Computed values

[r2SCAN+D3(BJ)] monoclinic ordered ZrS0.5Se1.5 (space group Cm): unit-cell edge length a = 13.84 Å, b-axis length = 3.761 Å, c-axis lattice parameter = 6.499 Å, crystal density = 5.020 g/cc, mean nearest-neighbour distance = 2.624 Å, lattice parameter β (conventional cell) = 118.0 °